Crystal; Symmetry; Case; Method; Remark; Result
YSc3O6; R3; -; PBE0; -; calculated bandgap energy 7.0 eV
SnGeSb₄Te₈; P2/m; -; DFT (r2SCAN); -; E_f 0.0 eV per atom
CuCoTi₂Sb₂; R3m; -; DFT (r2SCAN); doubtful; average DOS within approximately ±0.2 eV of the Fermi level 0.770 states/eV per atom
cuprite Cu₂O(1 1 1) surface; -; 9.8 Å slab; vdW-DF2; -; surface energy σ 0.9 J/m2
AgSe(1 1 0) surface; F-43m; 10.3 Å slab; DFT-PBEsol; -; average DOS within approximately ±0.2 eV of the Fermi level 0.870 states/eV per atom
Ga₄InP₅; Imm2; -; DFT-PBE; -; E_f -0.4 eV per atom
Li₄GeSiS₆; Cm; Zn substituting for Li (site 2 of 2), site fraction 1/12; SevenNet-0 (machine-learned potential); -; substitutional energy 0.8 eV
Al₂InScO₆; Cm; -; DFT-PBE; doubtful: it includes the strain energy of another functional's geometry; E_f -2.6 eV per atom